compound & space group & system & functional & remark & result \\
\hline
4H-CSi & - & C_{Si}-Mg_{Si} pair, 4H polytype, charge 0, spin 1, on the hexagonal site of Si and the quasi-cubic site of Si, about C1 symmetry, nucleus: C with 3 C at 1.42 to 1.56 Å, part of the defect, 2.72 Å from the atom with the most spin & r²SCAN on HSE06 geometries & the ground state is unsure; in a test radical the isotropic part was over 25% off the all-electron value & A_iso(¹³C) 1.16 MHz; dipolar ¹³C hyperfine coupling constant T (A∥ = a_iso + 2T) -1.74 MHz \\
C & No. 227 & Mg_{C}-V_{C} pair, charge -3, spin 1/2, about Ci symmetry, nucleus: C with 4 C at 1.53 to 1.55 Å, 2.42 Å from the atom with the most spin, mean of 4 alike & PBEsol on HSE06 geometries & not a gapped ground state in this method & A_iso(¹³C) 6.97 MHz; dipolar ¹³C hyperfine coupling constant T (A∥ = a_iso + 2T) 1.36 MHz; local spin population from Voronoi analysis 0.010 electrons \\